Calculated properties

crystal  space group  case  functional  remark  total spin moment per cell [Bohr magnetons]  largest atomic spin magnetic moment [Bohr magnetons]
alpha-zinc orthovanadate  -  Li-on-Zn substitution (Li_Zn) (site 1 of 2), 1 out of 6  PBE+U  doubtful: the moment doesn't fit the electron count, so bands are partly filled on this k-mesh  0.567  0.052
Suzuki-type CdNa6Cl8  -  neutral antisite Cd on the Na sublattice (Cd_Na), calculated in a cell of 30 atoms  vdW-DF  doubtful: a missing or small moment may come from starting with too little spin, or none  0.000  0.000
orthorhombic CuNa3O2  Ibam, no. 72  neutral Cu-site vacancy (V_Cu), calculated in a cell of 24 atoms  PBEsol  -  1  0.149
rhombohedral VGaC2  R3m, no. 160  neutral Ga-site vacancy (v_Ga), calculated in a cell of 28 atoms  PBEsol  doubtful: the moment doesn't fit the electron count, so bands are partly filled on this k-mesh  1.109  0.110
GeBiInTe4  -  Zr-on-Bi substitution (Zr_Bi) in a sheet, in-plane biaxial strain ε = +1%, substitution fraction 1/4  PBE  doubtful  0.313  0.029
GaAlAsSb  Pmm2  Ti substituting for Al, under -3% of biaxial strain in the (001) plane ({001} on the underlying tetragonal axes), 25% Ti  PBE  -  0.938  0.616
monoclinic Al4ScYN6  Cm, no. 8  C-on-N substitution (C_N) (next to 2 Al), 5.56% C doping  LDA  -  1  0.369
monoclinic ordered Mg0.25Zn0.75O  Pm, no. 6  neutral Zn-site vacancy (V_Zn) (site 2 of 3), calculated in a cell of 32 atoms  PBE+D3(BJ)  doubtful: the moment doesn't fit the electron count, so bands are partly filled on this k-mesh  1.89  0.221
MoW2S3Se3  -  P-on-S substitution (P_S) (site 2 of 3) in a sheet, 1 out of 9  PBEsol  doubtful: the moment doesn't fit the electron count, so bands are partly filled on this k-mesh  0.556  0.078
thortveitite-type Mg2As2O7  C2/m  neutral H interstitial, 33-atom cell  LDA  -  1  0.533
Ge3N4  I-43d  neutral N vacancy, 28-atom cell  HSE06  doubtful  0.254  0.032
rhombohedral AgLiCl2  R3m, no. 160  Mg-on-Ag substitution (Mg_Ag), 25% Mg doping  PBE+D3(BJ)  doubtful  0.475  0.053